{"formula": "tetragonal In2BiSb", "sg": "P4mm, tetragonal", "xc": "RPA@r2SCAN", "remark": "doubtful: it includes the strain energy of another functional's geometry", "excess enthalpy over a mechanical mixture of P4/nmm InBi and P4/nmm InSb [meV/atom]": 5.373}